transition-state theory on r2SCAN+rVV10 predicts that a single Al adatom on Ru(0001) under 3% of biaxial compression (remark: not checked against measurements) has a per-path rate constant for hopping in the lowest-barrier direction at 25 °C of 1.3e+10 s⁻¹, a per-path rate constant for hopping in the lowest-barrier direction at 100 °C of 4e+10 s⁻¹ and a per-path rate constant for hopping in the lowest-barrier direction at 250 °C of 1.4e+11 s⁻¹. HSE06-D3(BJ)//r2SCAN+rVV10 with a CCSD(T) cluster correction predicts that the etch step (*Si)Ge(OH)3 + H2O(g) + H2O(g) → *SiH + Ge(OH)4(g) + H2O(g) (H2O breaking the last Ge-Si back bond, with a second H2O as the proton's relay; once the site has reacted with 2 H2O) on Si$_{0.5}$Ge$_{0.5}$(100)-2×1 with one H saturating the dangling bond of each dimer atom (Ge center with bond distances of 1.78, 1.79 and 1.80 Å to O and 2.40 Å to Si before reaction, 2.40 Å bond cleaved, 1.22 nm² simulation cell) (remark: not checked against measurements; may include the relief of strain in an etched pit; one random arrangement of the alloy) has an energy of the separated products relative to the separated reactants of 0.00 eV, an energy of reaction from infinitely separated reactants to surface-bound products prior to desorption of -0.92 eV and an energy cost of releasing both volatile products from the surface into the gas phase of 0.92 eV. PBEsol on HSE06 geometries gives a Zn substitutional on Ga neighboring a Be substitutional on Ga (Zn$_{Ga}$–Be$_{Ga}$) in wurtzite GaN [P6$_3$mc] (charge -1, spin 1/2, about C1 symmetry, nucleus: Ga with 4 N at 1.95 to 1.97 Å, 4.59 Å from the atom with the most spin) a net unpaired spin inside the atomic Voronoi polyhedron of 0.006 electrons. HSE06 on r2SCAN geometries predicts that an In atom (neighbours O at 2.10, 2.12, 2.13, 2.14 and 2.37 Å; nearest metal In at 3.11 Å; 2.0 Å from the defect) with the most spin in its sphere at an O vacancy with one H 3.6 Å away (charge 0; as H on metal; the missing O was bonded to 4 In; the metals nearest to the vacant site are In at 2.0 Å, In at 2.2 Å, In at 2.4 Å, In at 2.5 Å and In at 3.5 Å) in a-In-Zn-O (cation ratio In:Zn = 5:1) (remark: not checked against measurements; a learned potential made the glass; it may ionize in a larger cell; this method's Ga and In couplings were 30 to 70% too small in two measured radicals; the isotropic part lacks core polarization; this form is never the stable one in HSE06) has an isotropic ¹¹⁵In HFCC of 1558 MHz, an A$_{min}$(¹¹⁵In) (hyperfine principal value of smallest magnitude) of 1505 MHz, an intermediate-magnitude principal value of the ¹¹⁵In hyperfine tensor of 1508 MHz and a largest-magnitude principal value of the ¹¹⁵In hyperfine tensor of 1660 MHz. rev-vdW-DF2 predicts that an ordered monolayer of the thiol C11H24OS (R-SH → RS* + ½ H2, R = 11-hydroxyundecyl) on bare Au(111) surface (4.58 molecules per square nanometre, with 1 in the computational cell) (remark: this kind of calculation missed its lab check; without the metal adatoms that real thiolates bind; such changes were mostly too negative; without the herringbone reconstruction) has a WF shift vs. uncoated substrate of -1.95 eV. r2SCAN on HSE06 geometries gives a Sc substitutional on Sn (Sc$_{Sn}$) in tetragonal rutile SnO$_2$ (charge 0, spin 1/2, about Cs symmetry, nucleus: O with 2 Sn at 2.03 to 2.05 Å and 1 Sc at 2.09 Å, 2.95 Å from the atom with the most spin, mean of 2 alike) a ¹⁷O quadrupole coupling constant of 4.37 MHz and a net unpaired spin inside the atomic Voronoi polyhedron of 0.042 electrons. HSE06 ΔSCF gives an O atom (bonded to 1 Si at 1.59 Å and 1 Hf at 2.02 Å with an angle of 160°; 5.0 Å from the defect's centre; 0.2 Å into the amorphous SiO2 from the interface) at interstitial O (charge -2; 1.4 Å into the amorphous SiO2 from the interface) in a stack of amorphous SiO$_2$ capped with amorphous HfO$_2$ (remark: atoms' shifts narrowly missed their lab check; one small model of the interface; includes a wider rearrangement of the stack; a lower structure may be missing) an O 1s BE shift vs. the same atom without the defect of -0.41 eV. PBE0-D3(BJ)//ωB97X-D3(BJ) gives Ti(CH$_3$O)$_3$Br + CH$_3$OH → Ti(CH$_3$O)$_4$ + HBr (gas-phase protonolysis) (remark: the same calculation in ωB97M-V missed its lab check on transition metals' reaction enthalpies) a ΔH$_{rxn}$ at 298 K of 38.9 kJ/mol. r2SCAN+rVV10 gives the band of the antisymmetric Hf-O stretch of O bonded to four Hf (mixed with the symmetric Hf-O stretch of OH bonded to two Hf; Hf-O stretch of O bonded to C and Hf; one mode per cell) at the reacting site after the step O-H* + Hf(OMe)4 → O-Hf(OMe)3* + MeOH on OH-covered monoclinic HfO$_2$(-111) (2.3 terminal OH nm⁻², 2.3 bridging OH nm⁻²) (cell area 1.3 nm²) (remark: the product may have lower forms; less sure, as it couples to atoms that were held) a fraction of the band's vibrational character from the assigned motion of 30 %. rev-vdW-DF2//r2SCAN+rVV10 gives the reaction HCl(g) → HCl(surface, split or whole) on 4H-SiC(000-1) surface with every top C atom bearing one H, once 4.1 HCl/nm² have been adsorbed (0.98 nm² surface cell) (remark: r2SCAN+rVV10 missed its lab check on metals; a rebuilt layer, which a real surface needn't reach; on the hexagonally stacked one of this polytype's two terraces) an average reaction energy from zero to this coverage of -0.59 eV and a mean energy change of the reaction on going from 3.1 nm⁻² to this coverage of -0.45 eV. r2SCAN+rVV10//rev-vdW-DF2 predicts that the reaction Cu(hfac)(vtms)(g) + 1/2 SiH4(g) → Cu(s) + 1/2 SiH3OC(CF3)(CHC(CF3)(O))(g) + 1/2 Hhfac(g) + vtms(g) (Hhfac: hexafluoroacetylacetone (enol), hfac: hexafluoroacetylacetonate, vtms: vinyltrimethylsilane, SiC5H12) (remark: this method missed its lab check, putting depositions too far uphill) has an E$_{elec}$(products) − E$_{elec}$(reactants) of -0.12 eV, a Gibbs reaction energy at 200 °C, all gases at 1 bar each of -0.65 eV, a Gibbs reaction energy at 300 °C, all gases at 1 bar each of -0.76 eV and a Gibbs reaction energy at 400 °C, all gases at 1 bar each of -0.87 eV. PW6B95-D3(BJ)//ωB97X-D3(BJ) predicts that the entrance-channel complex of the protolysis ReF$_6$(g) + (CH$_3$)$_3$CNH$_2$(g) → Re((CH$_3$)$_3$CNH)F$_5$(g) + HF(g) (spin doublet) (remark: not checked against measurements; strong spin-orbit coupling is left out) has an enthalpy relative to the separated reactants at 298 K of -76.7 kJ/mol.